r2SCAN+rVV10 gives the Ir(001)–CuAlO2(01−12) interface (remark: this method failed a lab check: a work of adhesion's change between two substrates) a work of separation of 1.77 J m⁻², a work of adhesion W_ad (at most 2γ_metal) of 1.77 J m⁻² and an equilibrium contact angle of 120 °. r2SCAN meta-GGA gives orthorhombic Sr2Cd2SbAsF2 (Pmma, #51) a formation energy from the elements of -2.00 eV/atom. r2SCAN+rVV10 gives orthorhombic CaSO4(100) on hexagonal CdS(10-10), lattice match 2 a work of separation of 0.271 J m⁻², a minimum interfacial distance of 2.47 Å and an interface dipole of -0.301 eV. r2SCAN meta-GGA predicts that hexagonal NaCuS (P6_3/mmc, #194) has a cell volume per atom of 17.7 Å^3/atom. r2SCAN+rVV10 with HSE06 band edges predicts that Pnma SrGd2O4(101) on P42/nmc HfO2(100), fit 3 (remark: 4f levels left out) has a valence band lineup (SrGd2O4 measured from HfO2) of -0.724 eV and a conduction band lineup (SrGd2O4 measured from HfO2) of -1.94 eV. r2SCAN+rVV10 gives the Nb(110)–ZrN(110) interface a work of separation of 3.79 J m⁻², a work of adhesion W_ad (at most 2γ_metal) of 3.79 J m⁻², an equilibrium contact angle of 58.2 ° and an interfacial separation of 2.33 Å. r2SCAN+rVV10 with HSE06 band edges predicts that F-43m AlSb(110) on I-42d AgAlTe2(110) has a valence band lineup (AlSb measured from AgAlTe2) of 0.490 eV and a conduction band lineup (AlSb measured from AgAlTe2) of 0.0821 eV. r2SCAN+rVV10 gives hexagonal WC(10-10) on rhombohedral Bi(01-12) a work of separation of 1.60 J m⁻², a minimum interfacial distance of 2.29 Å and a contact potential of 1.28 eV. r2SCAN+rVV10 with HSE06 band edges gives the cubic SrPd2(110)/rhombohedral LaAlO3(10-14) interface (remark: this method failed a lab check: a barrier's change between two metals on one substrate) an electron barrier height of 1.92 eV and a hole barrier height of 3.32 eV. r2SCAN meta-GGA gives the T2-Ta5SiB2 (102) surface a work function of 4.18 eV. r2SCAN+rVV10 gives cubic CaO(100) on cubic RuSi(100) a work of separation of 1.47 J m⁻², a minimum interfacial distance of 2.26 Å and an interface dipole of -1.88 eV. r2SCAN meta-GGA gives Ru/ZrO2 (remark: a learned potential made the glass; this method failed a lab check: effective work function on HfO₂) an eWF of 4.41 eV.